Calculated properties

[r2SCAN] γ-MoC [P-6m2], (10-11) surface: surface energy = 3.52 J/m²
[r2SCAN] orthorhombic titanium iridium germanide TiIrGe [#46], (231) slab: surface energy = 1.57 J/m²
[r2SCAN] monoclinic gallia (Ga2O3) [#9], (10-1) slab (remark: may be polar): surface energy = 1.13 J/m²
[r2SCAN] orthorhombic barium manganese oxide Ba2MnO4 [#62], (001) slab: surface energy = 0.54 J/m²
[r2SCAN] half-Heusler MnPtSb, (331) slab: surface energy = 1.13 J/m²
[r2SCAN] monoclinic calcium neodymium ruthenium oxide Ca2NdRuO6 [#7], (001) slab (remark: may be polar): surface energy = 1.33 J/m²
[r2SCAN] Au3InBi2 [Cmcm], (100) surface: surface energy = 0.46 J/m²
[r2SCAN] orthorhombic Zr-Cr-Ga compound Zr3Cr2Ga6 [#59], (102) slab: surface energy = 1.61 J/m²
[r2SCAN] orthorhombic Mo-Ru compound MoRu2 [#63], (311) slab: surface energy = 2.81 J/m²
[r2SCAN] monoclinic Cr5Te8 [#12], (42-3) slab: surface energy = 0.43 J/m²
[r2SCAN+rVV10] tetragonal copper scandium selenide CuScSe2 [#122], (101) slab: surface energy = 0.51 J/m²
[r2SCAN] petedunnite (CaZnSi2O6), (110) slab: surface energy = 0.90 J/m²
[r2SCAN+rVV10] triclinic tellurium(II) bromide (TeBr2) [#1], (001) slab: surface energy = 0.12 J/m²
[r2SCAN] Ca3PI3 [I4132], (100) surface: surface energy = 0.29 J/m²
[r2SCAN] hexagonal calcium iridium boride CaIr3B2 [#191], (0001) slab: surface energy = 2.25 J/m²
[r2SCAN] hexagonal Th-Fe-Co compound ThFe4Co [#187], (11-22) slab: surface energy = 2.12 J/m²
[r2SCAN] alpha-manganese monosulfide, (100) slab: surface energy = 0.44 J/m²
[r2SCAN] MnB4 [Im-3m], (111) surface, no spin: surface energy = 0.11 J/m²
[r2SCAN] cubic iron aluminum boride Fe6Al2B [#225], (211) slab: surface energy = 2.07 J/m²
[r2SCAN] tetragonal barium oxide BaO3 [#113], (201) slab: surface energy = 0.81 J/m²
[r2SCAN] monoclinic ordered BeGeAs1.5P0.5 [#5], (100) slab: surface energy = 1.06 J/m²
[r2SCAN] orthorhombic Gd-Co-Al compound GdCoAl4 [#51], (101) slab: surface energy = 1.56 J/m²
[r2SCAN] monoclinic tellurium pentoxide (Te2O5) [#4], (101) slab: surface energy = 0.69 J/m²
[r2SCAN] orthorhombic lanthanum nickel silicide LaNi4Si [#65], (221) slab, NM calculation: surface energy = 1.72 J/m²